According to r²SCAN with HSE06 band edges, ZrTe3 on AlP(001) (remark: this method failed its lab check) has an electron barrier height of 0.55 eV and a hole barrier height of 1.70 eV.